Computed values

According to r²SCAN+U, wolframite-type NiMoO<sub>4</sub> has an average volume per atom of 11 Å^3/atom.